{"formula": "PbSnS2", "sg": "R-3m", "case": "on the lattice of PbSnSe2", "xc": "AM05", "computed direct band gap [eV]": 0.159}
{"formula": "Hg3S2Se", "sg": "#164", "xc": "DFT (LDA)", "remark": "doubtful", "electronic density of states near the Fermi level (within about 0.2 eV) [states/eV per atom]": 0.408}
{"formula": "Rb4ZrSe4", "sg": "P-43m", "case": "-1% biaxial strain in the (110) plane", "xc": "DFT-PBEsol", "remark": "doubtful", "mh* (harmonic average over directions) [m0]": 4.787}
{"formula": "AlNbO6Sr2", "sg": "#123", "xc": "DFT (LDA)", "computed direct band gap [eV]": 1.113}
{"formula": "LaLi6P4Y", "sg": "#10", "xc": "SevenNet-0+D3(BJ) (machine-learned potential)", "remark": "without LO-TO splitting", "highest-frequency Γ mode without LO–TO splitting [cm-1]": 436}
{"formula": "Ag2Au3Cd3Pd4", "sg": "#164", "xc": "DFT (LDA)", "electronic density of states near the Fermi level (within about 0.4 eV) [states/eV per atom]": 0.331}
{"formula": "ordered MgS0.8Se0.2", "sg": "#8", "xc": "MACE-MPA-0 (machine-learned potential)", "volume per atom [Å^3/atom]": 24.0}
{"formula": "O6PbSrZr2", "sg": "#123", "xc": "DFT-r2SCAN", "volume per atom [Å^3/atom]": 14.4}